DFT results

When perovskite-structured NaTaO3 ((001) film at +3% biaxial strain, space group Cc, pseudocubic axes a ≤ b) is calculated with DFT (LDA) (remark: not checked against measurements; the cell is polar, so this may be a frozen ferroelectric's response; the soft mode is very sensitive to the pseudopotentials), the ionic polarisation using formal charges is 22.5 μC cm⁻².
We ran DFT-r2SCAN on GaAs (gallium arsenide) [F-43m, #216] ([110] tensile deformation with full transverse and shear relaxation) and found that its strain energy at 30% tensile strain is 390.6 meV per atom and its strain energy at 32.5% tensile strain is 429.2 meV per atom.
We ran r²SCAN+rVV10//rev-vdW-DF2 on surface-bound Si3H8 on IrSi (011) in the b < a < c axis setting, Si-terminated (remark: the same calculation in rev-vdW-DF2 missed its lab check on binding energies; some starts fell apart, so it may be short-lived) and found that its ΔG_ads (harmonic approximation, 200 °C, 10 Pa) is 0.54 eV, its ΔG_ads (harmonic approximation, 300 °C, 10 Pa) is 0.79 eV and its ΔG_ads (harmonic approximation, 400 °C, 10 Pa) is 1.05 eV.
We ran DFT-HSE06 on HfO2 in the polar orthorhombic Pca2_1 structure with Al replacing 6.25% of the cations and O vacancies on 1.56% (compensating) and 1.56% (uncompensated) of the O sites (fully relaxed Hf30Al2O62 supercell, one special quasi-random structure) (remark: not checked against measurements) and found that its calculated band-gap energy (counting any defect levels) is 2.5 eV.
We ran DFT (LDA) on Pca2₁ ZrO2 with 3.12% Mg on cation sites, compensated by vacancies on 1.56% of O sites (uniform switching through the tetragonal structure, (001) film, ε_biax = -1%, one quasirandom Zr31MgO63 cell) (remark: not checked against measurements) and found that its energy barrier to polarisation reversal, ΔEb is 26.5 meV per formula unit, its energy difference between the reversed and initial states at fixed dopant positions is 8.0 meV per formula unit and its half the switched polarization along c is 54.2 μC cm⁻².
When the reaction Ta((CH3)3CN)(N(CH3)2)3* → Ta((CH3)3CN)(N(CH3)2)2* + N(CH3)2* on N-terminated ε-TaN(10-11) is calculated with harmonic transition-state theory on optB88-vdW//rev-vdW-DF2 (remark: the same calculation in rev-vdW-DF2 missed its lab check on barriers), the log10(k1/s⁻¹), forward step, T = 200 °C is 13.0, the log10(k1/s⁻¹), forward step, T = 300 °C is 13.1, the log10(k1/s⁻¹), forward step, T = 400 °C is 13.1, the log10 of the reverse rate constant in s⁻¹ at 300 °C, per site at unit coverages is -6.0 and the log10 of the reaction probability per gas-surface collision at 300 °C is 0.0.
We ran HSE06 (relaxed in HSE06) on interstitial O in amorphous InGaZnO4 (at a site where it rests at charge 0 as a peroxide ion, with O bonded to Ga at 1.91 Å, In at 2.63 Å, and O bonded to In at 2.17 Å, In at 2.24 Å) (remark: a learned potential made the glass; not checked against measurements, and a related check on crystals missed; one site in one model; includes a lasting rearrangement of the glass; a lower form of another sort isn't counted) and found that its acceptor level (0/−) below Ec is 0.46 eV, its double acceptor level (−/2−) below Ec is 1.64 eV, its acceptor level (0/−) above Ev is 1.98 eV and its double acceptor level (−/2−) above Ev is 0.80 eV.
When reacted butanal (turned into C4H9O2 (with OH from the slab, on Si)) on α-cristobalite SiO2(101) with 4.9 single silanols per nm² (coverage 0.61 per nm²) is calculated with r²SCAN on r²SCAN+rVV10 geometries (remark: other products may be lower), the adsorbate-induced VL shift vs. the surface before adsorption is -0.14 eV.
We ran scalar-relativistic r²SCAN on the lutetium–iridium neutral-atom pair in isolation (head-on approach along the lowest potential curve found, at the stated c.m. energy) (remark: not checked against measurements; lacks spin-orbit coupling, which matters here) and found that its r_min at 1 eV is 1.713 angstrom, its r_min at 3 eV is 1.669 angstrom, its r_min at 10 eV is 1.564 angstrom, its r_min at 30 eV is 1.407 angstrom and its r_min at 100 eV is 1.189 angstrom.
When polar orthorhombic (Pca21) HfO2 ((011) film at -3% biaxial strain, single domain, axis 1 the long one and 3 along the polarization as counted from fluorite) is calculated with DFT-r2SCAN (remark: not checked against measurements), the piezoelectric constant e33 is -1.34 C/m², the piezoelectric constant e31 is -0.86 C/m², the piezoelectric constant e32 is -1.19 C/m², the piezoelectric constant e15 is 0.05 C/m² and the piezoelectric constant e24 is 0.93 C/m².
When solid Ga2(C8H15N2)2(Et)4 (C8H15N2 has SMILES CCC(C)N=C1CCC[N-]1) (molecular solid, space group: P21/c, formula units per primitive cell: 2, packing: hypothetical, from the Al analog) is calculated with rev-vdW-DF2 (remark: this method missed its lab check on differences between like compounds; melting and decomposition are ignored; this method overstates metal-organics' vapor pressures, on average over tenfold; this functional's sublimation energies depend on the pseudopotentials), the vapour pressure at 25 °C expressed as log₁₀(p/Pa) is -2.7, the vapour pressure at 75 °C expressed as log₁₀(p/Pa) is 0.4, the vapour pressure at 125 °C expressed as log₁₀(p/Pa) is 2.6, the vapour pressure at 175 °C expressed as log₁₀(p/Pa) is 4.3 and the subl. temp. (VP = 1 mmHg) is 386 K.
When a C_As center in B3 AlAs (q = -1, n_def = 1 × 10²⁰ cm⁻³, no scattering by free carriers) is calculated with PBEsol (partly with r²SCAN force constants) + T-matrix and Boltzmann transport (remark: the same calculation in r2SCAN missed its lab check on dopants that give free carriers; the defect's scattering is probably a little low), the lattice thermal conductivity (LTC) at T = 200 K is 55.1 W/(m·K), the lattice thermal conductivity (LTC) at T = 400 K is 29.8 W/(m·K) and the lattice thermal conductivity (LTC) at T = 600 K is 20.3 W/(m·K).